DFT results

crystal & space group & theory & n(589 nm) at 34° from c & real part of the refractive index at 589 nm with the electric field 51° off the a axis & index of refraction at 28° to the b-axis for a wavelength of 589 nm \\
\hline
ZnVP2O7 & P-1 & r2SCAN+U shifted to the HSE06 gap & 1.71 & 1.73 & 1.75 \\